Simulation summary

Calculations on the reaction Ru(dmbd)(CO)3(g) + 3 O2(g) → Ru(s) + 9 CO(g) + 5 H2(g) (dmbd: 2,3-dimethylbutadiene) with ωB97M-V with measured sublimation enthalpies (remark: this method missed its lab check) yield a reaction enthalpy at 298 K of -5.54 eV.